crystal; case; method; remark; desorption energy of the volatile etch product [eV]
fluorinated monoclinic ZrO2(-111), with 18.0 F per nm²; "reaction Zr(HCOO)4* → Zr vacancy + Zr(HCOO)4(g) at a top Zr atom (originally bonded to 6 F; already out on the surface, 6.4 Å from its lattice site), in a rebuilt form of the surface, 1.33 nm² cell"; ωB97M-V//r²SCAN+rVV10; "not checked against measurements; the last uptake includes an O atom's return to its site; the surface has many rebuilt forms, and lower ones may exist; the surface is metastable, as it has a lower form"; 4.40
(-111)-oriented HfF4 surface; reaction HfCl3* + F* → Hf vacancy + HfFCl3(g) at a top Hf atom (originally bonded to 6 F), 1.78 nm² cell; rev-vdW-DF2//r²SCAN+rVV10; "not checked against measurements; a state may be metastable"; 2.00
(11-20) facet of α-AlF3; reaction Al(NMe2)2* + F* → Al vacancy + AlF(NMe2)2(g) at a top Al atom (originally bonded to 5 F), 1.39 nm² cell; ωB97M-V//r²SCAN+rVV10; "not checked against measurements; a state may be metastable"; 4.52